{"compound": "Rh(110) surface", "system": "outermost layer half a plane of Rh, subsurface Rh", "method": "r²SCAN", "tensile surface stress τ averaged over in-plane directions [N/m]": 2.4}
{"compound": "GeVTe₆(100) surface", "space_group": "C2/m", "system": "outermost layer 2 Te, subsurface 2 Te and Te", "method": "r2SCAN+rVV10", "tensile surface stress τ averaged over in-plane directions [N/m]": 0.0}
{"compound": "SbO₂(010) surface", "space_group": "Pnna", "system": "outermost layer half a plane of Sb, subsurface O", "method": "r²SCAN", "tensile surface stress τ averaged over in-plane directions [N/m]": -0.6}
{"compound": "SrCo₂Al₉(101̄0) surface", "space_group": "P6/mmm", "system": "outermost layer half a plane of SrAl, subsurface 2 Al", "method": "r²SCAN", "tensile surface stress τ averaged over in-plane directions [N/m]": 0.3}
{"compound": "AgRuF6", "space_group": "R-3", "system": "(10-14) surface, ending in F over F", "method": "r²SCAN", "tensile surface stress τ averaged over in-plane directions [N/m]": 0.3}
{"compound": "Ca6Te5Se", "space_group": "C2/m", "system": "(10-1) surface, ending in Ca over Ca4Te5Se", "method": "r2SCAN+rVV10", "tensile surface stress τ averaged over in-plane directions [N/m]": 0.8}
{"compound": "Bi₅Ir₂O₁₂(100) surface", "space_group": "C2/m", "system": "outermost layer 2 Bi, subsurface 2 O", "method": "r²SCAN", "tensile surface stress τ averaged over in-plane directions [N/m]": 0.3}
{"compound": "Ti₅N₂(100) surface", "space_group": "C2/c", "system": "outermost layer half a plane of Ti, subsurface Ti and N", "method": "r²SCAN", "tensile surface stress τ averaged over in-plane directions [N/m]": 1.4}